Computed values

When VGe (space group P2<sub>1</sub>3, No. 198) (partner: sapphire(0001), face: (2 1 1)) is calculated with r2SCAN, the W<sub>ad</sub> on α-Al2O3(0001) (r2SCAN) is 0.89 J/m^2 and the W<sub>adh</sub>/(2γ_film) on a sapphire(0001) substrate calculated with r²SCAN is 0.22.
We ran r2SCAN on Ca<sub>2</sub>MgNi<sub>16</sub> (space group R3m, No. 160) and found that its W<sub>ad</sub> on α-Al2O3(0001) (r2SCAN) is 1.54 J/m^2 and its W<sub>adh</sub>/(2γ_film) on a sapphire(0001) substrate calculated with r²SCAN is 0.42.